First-principles data

Sb-doped monoclinic Hf$_{0.5}$Zr$_{0.5}$O$_2$ (P21/c) with Sb on 12.5% of cation sites and charge-compensating vacancies on 3.12% of O sites, 0 GPa, Hf$_{14}$Zr$_{14}$Sb$_4$O$_{62}$ quasirandom supercell, single configuration by r²SCAN+rVV10 → Z*(Sb), mean 4.22 e, Z*(Hf), mean 5.23 e, Z*(Zr), mean 5.35 e, Z*(O), mean -2.66 e